First-principles data

rev-vdW-DF2 predicts that Ti lattice-matched in-plane to an Ag(111) substrate (remark: the same calculation in r2SCAN+rVV10 missed its lab check on wetting) has a formation energy per atom of monolayer 1 relative to the unstrained bulk metal (negative = wetting) of 0.72 eV, a formation energy per atom of monolayer 2 relative to the unstrained bulk metal of -0.22 eV, a formation energy per atom of monolayer 3 relative to the unstrained bulk metal of 0.07 eV, a first-monolayer wetting energy per unit area relative to the bulk metal (negative = wetting) of 1.58 J m⁻², an energy released per atom on forming the first monolayer from free gas-phase atoms (positive if exothermic) of 4.66 eV and an overlayer-to-subsurface energy difference per atom, E_sub − E_surf, for the first ML capped by one substrate layer of -0.59 eV.

PBEsol on HSE06 geometries gives a substitutional chromium dopant (Cr_Si) in diamond cubic silicon (charge -1, spin 3/2, about C3v symmetry, nucleus: Cr with 4 Si at 2.43 Å, part of the defect and with the most spin) a Voronoi atomic spin population ρ of 2.810 electrons.